DFT results

## AlB3N4 (space group Cm)
HLE17 results
direction-averaged hole mass m_h (harmonic mean): 1.869 m₀